crystal, system, method, mean bond length from Ir to hydroxide [Å], mean bond length from Ir to water [Å], mean number of hydrogen bonds donated to the outer waters, mean number of hydrogen bonds accepted from the outer waters
aqueous [Ir(OH)2(H2O)4]²⁺, "octahedral, doublet", B3LYP-D4/C-PCM with 12 explicit outer waters, 1.935, 2.062, 9.3, 3.7